According to strained cells' stresses (r2SCAN+rVV10), monoclinic Te7S2 [C2] (temperature: 300, bands: hse06, carriers: electrons, doping: 19) has a longitudinal elastic modulus (AMSET input) of 41 GPa. At the strained cells' stresses (r2SCAN) level, hexagonal AlSb (aluminum antimonide) [P63mc] shows a longitudinal elastic modulus (AMSET input) of 99 GPa. According to strained cells' stresses (r2SCAN+rVV10), Ca3AlSb3 [Pnma] has a longitudinal elastic modulus (AMSET input) of 80 GPa. At the strained cells' stresses (r2SCAN) level, cubic Ca6Sn2NF [Fm-3m] shows a longitudinal elastic modulus (AMSET input) of 108 GPa. According to strained cells' stresses (r2SCAN), tetragonal Mg2HgTe3 [I-4m2] (temperature: 900, bands: hse06, carriers: holes, doping: 19) has a longitudinal elastic modulus (AMSET input) of 56 GPa. According to strained cells' stresses (r2SCAN+rVV10), orthorhombic PdAu2SiSe4 [Ibam] (temperature: 900, bands: hse06, carriers: holes, doping: 19) has a longitudinal elastic modulus (AMSET input) of 43 GPa. At the strained cells' stresses (r2SCAN) level, tetragonal IrZnGa2 [P42nm] (temperature: 600, bands: hse06, carriers: holes, doping: 19) shows a longitudinal elastic modulus (AMSET input) of 220 GPa. At the strained cells' stresses (r2SCAN+rVV10) level, cubic CaPb3Te4 [Pm-3m] (temperature: 600, bands: hse06, carriers: holes, doping: 19) shows a longitudinal elastic modulus (AMSET input) of 78 GPa. At the strained cells' stresses (r2SCAN+rVV10) level, pyrite-type MgTe2 [Pa-3] (temperature: 600, bands: hse06, carriers: holes, doping: 19) shows a longitudinal elastic modulus (AMSET input) of 79 GPa. At the strained cells' stresses (r2SCAN) level, orthorhombic HgCd2ZnSb4 [I212121] shows a longitudinal elastic modulus (AMSET input) of 36 GPa.